Calculated properties

According to SCAN, ordered Si₀.₅Ge₀.₁Sn₀.₄ (space group I4̄m2) has a formation energy of 0.2 eV per atom.
At the HSE06 level, CdMg4S2Se3 (space group Imm2) shows a formation energy of -1.3 eV per atom.
According to PBEsol, Ba₂CoAl (space group R3m) (keeping the Ba₂CoGa lattice) has a density of states N(E) averaged over approximately EF ± 0.2 eV of 1.083 states/eV per atom and a mean Fermi velocity ⟨vF⟩ of 2.182 10⁵ m/s.
At the r²SCAN level, WRu3Si4 (space group R3) (+1.5% shear strain between [11-20] and [1-100]) shows a density of states N(E) averaged over approximately EF ± 0.2 eV of 0.533 states/eV per atom, an E_strain of 1.165 meV per atom and a σ_shear of 1.843 GPa.
According to PBEsol, Cu₂Si (space group Fm3̄m) has a softest optical mode frequency at q = 0 (negative if unstable) of 169.2 cm⁻¹.
According to PBEsol, Rh5Pb3 (space group Cmmm) has a mean atomic volume of 17 Å3/atom.
At the PET-MAD-S 1.6 (machine-learned potential) level, Sc2Al3 (space group P4/m) shows a softest optical mode frequency at q = 0 (negative if unstable) of 160.7 cm⁻¹.
According to HSE06, ordered Ga₀.₂₅In₀.₇₅As (space group P2/m) has a mean atomic volume of 22 Å3/atom.